DFT results

1. Ag2Cu3PdSn2 [Pm]: MACE-MPA-0 (machine-learned potential) shear modulus (Hill average) 23.06 GPa, Young's modulus (Hill average) 63.81 GPa